Calculated properties

| Crystal | Case | Method | Remark | Eigenvalue of A(²⁹Si) closest to zero [MHz] | ²⁹Si principal hyperfine coupling constant (intermediate in magnitude) [MHz] | ²⁹Si HF tensor principal value A_ii (largest in magnitude) [MHz] |
|---|---|---|---|---|---|---|
| diamond cubic elemental silicon | lithium–platinum complex (Li_i–Pt_Si), charge 0, spin 1/2, about C1 symmetry, nucleus: Si with 3 Si at 2.35 to 2.38 Å, 1 Pt at 2.36 Å and 1 Li at 2.67 Å, 2.36 Å from the atom with the most spin | DFT-HSE06 | the ground state is unsure; the isotropic part lacks core polarization | -83.9 | -85.0 | -144 |